EtI adsorbed on amorphous SiO2 with 2.1 OSiMe3 and 2.1 OH per nm², molecular adsorbate, areal density 0.69 nm⁻² by RPBE-D3//r2SCAN+rVV10 (remark: not checked against measurements; distant slab atoms move, so it may depend on the cell's size; one small patch, and a learned potential made the glass; the surface is metastable, as it has a lower form) → ΔE_ads (negative means binding) -0.48 eV
(011) ZrSi2 surface (Cmcm), outer planes as cut: Zr/Si/Si/Zr at depths of 0.0/0.2/0.6/0.8 Å, axes: 3.7 × 14.8 × 3.7 Å by optB88-vdW//rev-vdW-DF2 (remark: not checked against measurements) → work function φ 3.95 eV [experiment: ZrSi2 (Cmcm): work function = 3.95 eV]
gaseous IF6, name: iodine hexafluoride by ωB97X-D3(BJ) → I partial atomic charge (Hirshfeld) 1.02 e, partial charge per F atom (Hirshfeld) -0.17 e, Hirshfeld atomic spin population of iodine 0.16, Hirshfeld ρ_s per F atom 0.14
wurtzite ZnO with Ge on 4.17% of the cation sites and compensating vacancies on 4.17% of the cation sites, stress-free, one quasi-random Zn44Ge2O48 cell, single domain by r2SCAN+rVV10 (remark: not checked against measurements) → C11 182 GPa, C12 111 GPa, C13 98 GPa, C33 192 GPa, C44 34 GPa
the gas-phase silylation HfF4 + Si2H6 → Hf(SiH3)F3 + SiH3F by transition-state theory with Eckart tunneling on ωB97M-V//ωB97X-D3(BJ) (remark: not checked against measurements) → base-10 logarithm of the limiting high-pressure rate constant k_∞ in cm³ molecule⁻¹ s⁻¹ at 100 °C -32.9, base-10 logarithm of the limiting high-pressure rate constant k_∞ in cm³ molecule⁻¹ s⁻¹ at 200 °C -28.9, base-10 logarithm of the limiting high-pressure rate constant k_∞ in cm³ molecule⁻¹ s⁻¹ at 300 °C -26.2, base-10 logarithm of the limiting high-pressure rate constant k_∞ in cm³ molecule⁻¹ s⁻¹ at 400 °C -24.3
ZrIr (Cmcm), axes a < c < b by r2SCAN + Boltzmann transport with electron-phonon scattering (remark: this method missed its lab check on Hall coefficients for a constant mean free path; so anisotropic that a polycrystal's value can lie far from the mean) → 295 K ordinary Hall coeff. (low field, B along a, − for electrons, + for holes) 14.5 ×10⁻¹⁰ m³/C, normal Hall coefficient at 295 K (low field along b, negative for n-type conduction) -1.51 ×10⁻¹⁰ m³/C, 295 K low-field ordinary Hall coefficient (B along c, electrons negative, holes positive) 2.90 ×10⁻¹⁰ m³/C, 295 K ordinary Hall coeff. (low field, avg. over directions, − for electrons, + for holes) 5.30 ×10⁻¹⁰ m³/C, μ_Hall (295 K, e-ph scattering only, from direction-averaged quantities) 40 cm2/V·s
fluorite CaF2, N_{F} by r²SCAN (remark: the spin is unsure) → m_loc(N), q = +3, PAW-sphere projection 0.60 μ_B, m_loc(N), q = +1, PAW-sphere projection 0.60 μ_B, m_loc(N), q = 0, PAW-sphere projection 1.18 μ_B, m_loc(N), q = -1, PAW-sphere projection 0.56 μ_B
a-InGaZnO (In:Ga:Zn = 1:1:4), O atom (bonded to 1 Ga and 3 Zn; 3.17 Å from the defect) at interstitial H (charge -1; as H on metal; nearest metals Zn at 1.7 Å, In at 2.0 Å, Zn at 2.4 Å, Zn at 3.1 Å and Ga at 3.3 Å) by r²SCAN (remark: such values missed their lab check; a learned potential made the glass; usually not the lowest form at this charge) → ¹⁷O quadrupole coupling C_Q (eQV_zz/h) 2.36 MHz, EFG asymmetry parameter η 0.44
C (Fd-3m), O on C's site, charge -1, spin 1/2, about Cs symmetry, nucleus: C with 4 C at 1.53 to 1.55 Å, 2.34 Å from the atom with the most spin by HSE06 → ¹³C hyperfine tensor eigenvalue with the smallest absolute value 18.5 MHz, intermediate-magnitude principal value of the ¹³C hyperfine tensor 18.9 MHz, ¹³C hyperfine tensor eigenvalue with the largest absolute value 26.0 MHz, core-polarization contribution to the ¹³C isotropic hyperfine coupling constant -1.72 MHz
gas-phase reaction Sc(N(CH3)2)3 → Sc(N(CH3)2)2 + N(CH3)2 by ωB97M(2)//PBE0-D3(BJ) (remark: not checked against measurements) → 298 K enthalpy of reaction 360.5 kJ mol⁻¹
hydrogen interstitial (H_i) in amorphous In-Ga oxide with In:Ga = 1:1, O of the OH group coordinated to 1 In + 1 Ga, avg. of 9 sites, ε_F at CBM, vs. 1/2 H2 by HSE06 (remark: a learned potential made the glass; not checked against measurements) → formation energy at charge +1 -0.77 eV
bare Co(0001), reaction Ru(tmm)(CO)3 → C7H5O3Ru* + H* (by C-H scission; Ru(tmm)(CO)3 = tricarbonyl(trimethylenemethane)ruthenium) at a full inhibitor layer of bis(dimethylamino)dimethylsilane (bound by SiMe2(NMe2)2 → SiC6H17N2* + ½ H2; 0.7 per nm²), 1.47 nm² cell, gas at 10 Pa by transition-state theory on r2SCAN+rVV10 (remark: not checked against measurements; assumes that the H is carried off; with estimated vibrations) → log10 of the net rate per site in s⁻¹ at 150 °C, ignoring competing reactions 4.2, log10 of the net rate per site in s⁻¹ at 250 °C, ignoring competing reactions 4.2, log10 of the net rate per site in s⁻¹ at 350 °C, ignoring competing reactions 4.1
Sn in place of one Si atom 4.5 Å below the Si-terminated CoSi2(111) surface by BEEF-vdW on rescaled rev-vdW-DF2 geometries (remark: the same calculation in rev-vdW-DF2 missed its lab check on pure metals; the thin clean slab is slightly more stable with its upper planes slid) → substitutional energy of Sn at the Si site (reference states: crystalline α-Sn and Si) 1.80 eV, segregation energy ΔE_seg referenced to a like site 6.1 Å beneath the surface (negative values favour this site) 0.00 eV
O vacancy with added 2 H near the interface of HfO2 on Si(001), 0.3 Å into the amorphous HfO2 from interface 1, the upper (001) face of Si against HfO2 by HISS (remark: one site in one model; a metastable level in HSE06; the passivant doesn't stay bonded at the defect; its depth differs with its charge; the same calculation in HSE06 missed its lab check) → thermodynamic charge-state transition energy (+4/+3) from the top of the silicon valence band 0.18 eV
undercoordinated N atom with a dangling bond and back bonds to two Ga and one Al near the interface between Al2O3 and (0001) Al0.25Ga0.75N, 1.1 Å into the Al0.25Ga0.75N from interface 2, the N face, (000-1), of Al0.25Ga0.75N against Al2O3, total charge 0, reaction: N• + H2 → N-H + H by HISS (remark: one path at one site in one model; the start was held apart, and is no minimum; not checked against measurements) → reaction energy, ΔE -0.52 eV
MoCp(NH) adsorbed on Mo/N-terminated β-Mo2N(001) by r2SCAN+rVV10//rev-vdW-DF2 (remark: the same calculation in rev-vdW-DF2 missed its lab check) → formation energy ΔE_f with respect to solid molybdenum and gaseous CH4, NH3 and H2 4.24 eV